BaCu5Ga2 (Immm) | DFT-r2SCAN | colour CIELAB (L*): 87 | colour CIELAB (a*): 3 | colour CIELAB (b*): 13 | colour CIELAB (C*): 13
B2 Ga1 Ni7 (No. 139) | DFT-r2SCAN | interband ε2 (3 eV): 12 | interband ε2 (5 eV): 7.8